YNiCu11 (space group C2/m) / DFT (r2SCAN) / mean Bader basin volume (Y): 14.4 Å³ / mean Bader basin volume (Ni): 12.3 Å³ / mean Bader basin volume (Cu): 12.7 Å³
La3CoSn3 (space group C2/m) / DFT (r2SCAN) / mean Bader basin volume (La): 26.1 Å³ / mean Bader basin volume (Co): 19.2 Å³ / mean Bader basin volume (Sn): 34.8 Å³
ZnNi3B4O10 (space group P1) / r2SCAN+U / mean Bader basin volume (Zn): 8.9 Å³ / mean Bader basin volume (Ni): 8.9 Å³ / mean Bader basin volume (B): 1.5 Å³ / mean Bader basin volume (O): 12.8 Å³
FeCo3 (space group Immm) / DFT (r2SCAN) / mean Bader basin volume (Fe): 10.7 Å³ / mean Bader basin volume (Co): 11.3 Å³
HfNi6Sn (space group P4/mmm) / DFT (r2SCAN) / mean Bader basin volume (Hf): 11.9 Å³ / mean Bader basin volume (Ni): 12.3 Å³ / mean Bader basin volume (Sn): 14.8 Å³
RbLaBe2F8 (space group R-3) / DFT (r2SCAN) / mean Bader basin volume (Rb): 24.4 Å³ / mean Bader basin volume (La): 19.1 Å³ / mean Bader basin volume (Be): 1.3 Å³ / mean Bader basin volume (F): 15.9 Å³
CaSnRuO6 (space group P-31c) / DFT (r2SCAN) / mean Bader basin volume (Ca): 12.3 Å³ / mean Bader basin volume (Sn): 10.2 Å³ / mean Bader basin volume (Ru): 9.4 Å³ / mean Bader basin volume (O): 14.4 Å³
Ta2CSb2 (space group R-3m) / r2SCAN+rVV10 / mean Bader basin volume (Ta): 13.6 Å³ / mean Bader basin volume (C): 11.4 Å³ / mean Bader basin volume (Sb): 29.7 Å³
AlVF6 (space group R-3) / r2SCAN+U / mean Bader basin volume (Al): 3.0 Å³ / mean Bader basin volume (V): 7.7 Å³ / mean Bader basin volume (F): 13.7 Å³
BaS (space group P63/mmc) / r2SCAN+rVV10 / mean Bader basin volume (Ba): 28.4 Å³ / mean Bader basin volume (S): 35.8 Å³
C12H20N2O5 (space group P-1) / r2SCAN+rVV10 / mean Bader basin volume (C): 8.1 Å³ / mean Bader basin volume (H): 4.8 Å³ / mean Bader basin volume (O): 16.9 Å³ / mean Bader basin volume (N): 12.8 Å³
BiNi4O8 (space group R-3) / r2SCAN+U / mean Bader basin volume (Bi): 14.1 Å³ / mean Bader basin volume (Ni): 7.7 Å³ / mean Bader basin volume (O): 12.9 Å³
MnGaCr2Te6 (space group R3) / r2SCAN+rVV10 / mean Bader basin volume (Mn): 12.9 Å³ / mean Bader basin volume (Ga): 15.4 Å³ / mean Bader basin volume (Cr): 12.6 Å³ / mean Bader basin volume (Te): 34.4 Å³
KTlBaCl6 (space group P-31c) / r2SCAN+rVV10 / mean Bader basin volume (K): 21.7 Å³ / mean Bader basin volume (Tl): 17.6 Å³ / mean Bader basin volume (Ba): 28.6 Å³ / mean Bader basin volume (Cl): 35.8 Å³
La4SbP2O (space group Cmcm) / r2SCAN+rVV10 / mean Bader basin volume (La): 23.3 Å³ / mean Bader basin volume (Sb): 48.0 Å³ / mean Bader basin volume (P): 33.1 Å³ / mean Bader basin volume (O): 14.4 Å³
YSc4S6 (space group Cmcm) / DFT (r2SCAN) / mean Bader basin volume (Y): 14.5 Å³ / mean Bader basin volume (Sc): 10.6 Å³ / mean Bader basin volume (S): 25.8 Å³
Y2CrAuC (space group P4/mmm) / DFT (r2SCAN) / mean Bader basin volume (Y): 15.2 Å³ / mean Bader basin volume (Cr): 16.2 Å³ / mean Bader basin volume (Au): 34.1 Å³ / mean Bader basin volume (C): 15.7 Å³
TiCuP2 (space group P4/nmm) / DFT (r2SCAN) / mean Bader basin volume (Ti): 9.5 Å³ / mean Bader basin volume (Cu): 10.9 Å³ / mean Bader basin volume (P): 16.9 Å³
W4Mo5Cr (space group P4/mmm) / DFT (r2SCAN) / mean Bader basin volume (W): 16.4 Å³ / mean Bader basin volume (Mo): 15.2 Å³ / mean Bader basin volume (Cr): 11.9 Å³
Ca2Pd3Ga4Sn (space group P-4m2) / DFT (r2SCAN) / mean Bader basin volume (Ca): 14.3 Å³ / mean Bader basin volume (Pd): 23.9 Å³ / mean Bader basin volume (Ga): 18.2 Å³ / mean Bader basin volume (Sn): 24.1 Å³
Cs2Li2CeS4 (space group C2/m) / r2SCAN+rVV10 / mean Bader basin volume (Cs): 36.3 Å³ / mean Bader basin volume (Li): 3.5 Å³ / mean Bader basin volume (Ce): 18.6 Å³ / mean Bader basin volume (S): 34.1 Å³
YSc2Sn (space group P4/mmm) / DFT (r2SCAN) / mean Bader basin volume (Y): 20.4 Å³ / mean Bader basin volume (Sc): 18.7 Å³ / mean Bader basin volume (Sn): 42.4 Å³
Sr2UN3 (space group Fddd) / DFT (r2SCAN) / mean Bader basin volume (Sr): 17.5 Å³ / mean Bader basin volume (U): 17.0 Å³ / mean Bader basin volume (N): 16.5 Å³
NdPt2B (space group P6222) / DFT (r2SCAN) / mean Bader basin volume (Nd): 17.6 Å³ / mean Bader basin volume (Pt): 21.9 Å³ / mean Bader basin volume (B): 7.3 Å³